Calculated properties

compound  symmetry  case  functional  remark  result
Sr3Gd4O9  No. 146  -  TPSSh  -  calculated max. energy gap near E_F 4.056 eV; calculated ε(lowest unoccupied) − ε(highest occupied) 4.056 eV; maximum spin magnetic moment on a single atom 6.745 Bohr magnetons
InGa2AlO6  No. 15  (100) surface, 9.3 Å film  r2SCAN meta-GGA  -  ionization potential 7.47 eV
InSbTe3  No. 10  -  DFT-LDA  doubtful: it includes the strain energy of another functional's geometry  ΔE_f -0.16 eV atom⁻¹
UO2F2  No. 166  2D form, 1 layer  HSE06+D3(BJ)  -  electron affinity 5.26 eV